CuAgSi2N2O2 (Pm) / HSE / theoretical band gap: 2.3 eV
FrAgHgS2 (I-4m2) / r²SCAN / hole effective mass mh* harmonically averaged over directions: 0.545 m0